With DFT (r2SCAN), we obtain for Zr2HfCaN4 (Imma, #74) a Ca 3d partial density of states at the Fermi level per eV per Ca atom of 0.12, a Hf 5d partial density of states at the Fermi level per eV per Hf atom of 0.31, a Zr 4d partial density of states at the Fermi level per eV per Zr atom of 0.47 and a N 2p partial density of states at the Fermi level per eV per N atom of 0.084.
With DFT (r2SCAN), we obtain for Ag2Pd5Sb (I4/mmm, #139) a Vzz at the Ag nucleus of 0.46 ×10²¹ V/m², a silver electric field gradient (EFG) asymmetry parameter of 0.00, a Vzz at the Sb nucleus of -4.59 ×10²¹ V/m², an antimony electric field gradient (EFG) asymmetry parameter of 0.00, a magnitude of the Sb quadrupole coupling constant of 60.2 MHz and a highest nuclear quadrupole resonance frequency of antimony of 18.1 MHz.
With DFT (r2SCAN), we obtain for Co2MnSe4 (Fd-3m) a volume of 18.8 Å³/atom.
With r2SCAN+rVV10, we obtain for the 119Sn Mössbauer effect in SnK2GeCl6 (R3, #146) a Sn isomer shift δ (vs. CaSnO3 or SnO2) of 3.80 mm/s, a Sn quadrupole splitting of 0.72 mm/s, a Vzz at the Sn nucleus of -8.67 ×10²¹ V/m² and a tin electric field gradient (EFG) asymmetry parameter of 0.00.
With hybrid DFT (HSE06), we obtain for barium tetrafluorostannate (BaSnF4) (Amm2, #38) a theoretical band gap of 4.27 eV.
With r2SCAN+rVV10, we obtain for C11H6O4 (P-1) a hull distance of 239 meV atom⁻¹, a cohesive energy of the solid of 5.57 eV/atom and a mass density of 1.69 g/cm^3.
Calculations on TiCsP2O7 (P2_1/c, #14) with r2SCAN+U yield a shortest P–O bond length of 1.51 Å, a shortest Ti–O bond length of 1.98 Å and a shortest Cs–O bond length of 3.01 Å.
Calculations on SnPd6Sc (P4/mmm, #123) with DFT (r2SCAN) yield a Sc 3d partial density of states at the Fermi level per eV per Sc atom of 0.23, a Pd 4d partial density of states at the Fermi level per eV per Pd atom of 0.18, a Sn 5s partial density of states at the Fermi level per eV per Sn atom of 0.024 and a Sn 5p partial density of states at the Fermi level per eV per Sn atom of 0.23.